PBE gives KSrCO3F (space group P-6m2) (on the lattice of KCaCO3F) (remark: doubtful) a hole eff. mass (directional harmonic avg.) of 1.793 mₑ.
MACE-MPA-0 (machine-learned potential) gives AlSbTi6 (space group P-6m2) (at 7.5 GPa) a V/N of 16.3 A^3/atom.